DFT results

AlO4V in #63 by HSE06+BSE → binding energy of the lowest direct exciton 1.242 eV, energy of the lowest bright exciton 3.616 eV, refractive index at 589 nm with excitons 2.124
wolframite-type NbO4Sc in #13, (001) biaxial strain, ε∥ = +3%, ε⊥ = 0 by HSE06+BSE → binding energy of the lowest direct exciton 0.603 eV, energy of the lowest bright exciton 4.508 eV, refractive index at 589 nm with excitons 2.349
scheelite-type CaMoO4, +2% [001] uniaxial strain by HSE06+BSE → binding energy of the lowest direct exciton 1.412 eV, energy of the lowest bright exciton 3.835 eV, refractive index at 589 nm with excitons 2.097; vs expt.: unstrained CaMoO4 (powellite, tetragonal, I41/a): refractive index 1.974 (at 589 nm)
BiCaFeHfO6 in #146 by HSE06+BSE (remark: not the ground state) → binding energy of the lowest direct exciton 0.581 eV, energy of the lowest bright exciton 2.922 eV, refractive index at 589 nm with excitons 2.368
Cl3Si in #148, at 4 GPa by HSE06+BSE → binding energy of the lowest direct exciton 1.341 eV, energy of the lowest bright exciton 4.992 eV, refractive index at 589 nm with excitons 1.915
HfO2 in #12 by HSE06+BSE → binding energy of the lowest direct exciton 1.085 eV, energy of the lowest bright exciton 5.774 eV, refractive index at 589 nm with excitons 2.016; vs expt.: HfO2 (phase not stated): refractive index 1.95 (infrared)
Na4OBrI in I4mm by HSE06+BSE → binding energy of the lowest direct exciton 0.663 eV, energy of the lowest bright exciton 2.846 eV, refractive index at 589 nm with excitons 2.003
reidite-type HfO4Si, (110) biaxial strain, ε = +1.2% by HSE06+BSE → binding energy of the lowest direct exciton 0.879 eV, energy of the lowest bright exciton 5.914 eV, refractive index at 589 nm with excitons 2.055
BaHOCl in P63mc by HSE06+BSE → binding energy of the lowest direct exciton 0.962 eV, energy of the lowest bright exciton 5.546 eV, refractive index at 589 nm with excitons 1.796
Ba3O9PbZr2 in #164, (0001) biaxial strain, ε = -2.25% by HSE06+BSE → binding energy of the lowest direct exciton 0.759 eV, energy of the lowest bright exciton 4.552 eV, refractive index at 589 nm with excitons 2.258
Ba2LaTaO6 in Fm-3m by HSE06+BSE (remark: doubtful) → binding energy of the lowest direct exciton 0.756 eV, refractive index at 589 nm with excitons 2.135
w-BN, -1.2% [1-100] uniaxial strain by HSE06+BSE → binding energy of the lowest direct exciton 0.534 eV, refractive index at 589 nm with excitons 2.192; vs expt.: unstrained BN (cubic, F-43m): refractive index 2.12; unstrained BN (hexagonal, P63/mmc): exciton binding energy 150 meV (approximate)
CMgN2 in #166, (11-20) biaxial strain, ε = -1% by HSE06+BSE → binding energy of the lowest direct exciton 1.415 eV, refractive index at 589 nm with excitons 1.929
HfO8TiZr2 in #111, (100) biaxial strain, ε = -1% by G0W0+BSE → binding energy of the lowest direct exciton 0.620 eV, energy of the lowest bright exciton 4.865 eV, refractive index at 589 nm with excitons 2.310
Hf2Na2O5 in #12 by HSE06+BSE → binding energy of the lowest direct exciton 0.700 eV, energy of the lowest bright exciton 4.341 eV, refractive index at 589 nm with excitons 1.833
AlB2N3 in #119, at 3 GPa by G0W0+BSE → binding energy of the lowest direct exciton 0.303 eV, refractive index at 589 nm with excitons 2.126
H4I2MgO2 in #12 by HSE06+BSE → binding energy of the lowest direct exciton 0.559 eV, energy of the lowest bright exciton 4.576 eV, refractive index at 589 nm with excitons 1.899
NaHClBr in Cm, +1.5% biaxial strain in the (100) plane, other dimensions held by HSE06+BSE → binding energy of the lowest direct exciton 1.017 eV, energy of the lowest bright exciton 4.617 eV, refractive index at 589 nm with excitons 1.832
orthorhombic tridymite (O2Si) in #20, -2% [001] uniaxial strain by HSE06+BSE → binding energy of the lowest direct exciton 1.310 eV, refractive index at 589 nm with excitons 1.535; vs expt.: unstrained O2Si (quartz, P3121): refractive index 1.5442 (at 589 nm, 293 K); unstrained O2Si (α-quartz, P3121): exciton binding energy 0.6 eV (single crystal, approximate, absorption edge minus first exciton peak)
CsF2H in #166 by HSE06+BSE → binding energy of the lowest direct exciton 2.235 eV, energy of the lowest bright exciton 6.460 eV, refractive index at 589 nm with excitons 1.448
LiMoO4Rb in #82 by HSE06+BSE → binding energy of the lowest direct exciton 3.202 eV, energy of the lowest bright exciton 3.251 eV, refractive index at 589 nm with excitons 1.744
orthorhombic HgO, under +3.38% shear between [100] and [001] by HSE06+BSE → binding energy of the lowest direct exciton 0.526 eV
M'-YTaO4 in P2/c, -1% biaxial strain in the (010) plane by HSE06+BSE → binding energy of the lowest direct exciton 1.114 eV, energy of the lowest bright exciton 5.479 eV, refractive index at 589 nm with excitons 2.187
Sr2HfZr2O8 in C2/m by HSE06+BSE → binding energy of the lowest direct exciton 0.964 eV, energy of the lowest bright exciton 5.002 eV, refractive index at 589 nm with excitons 2.019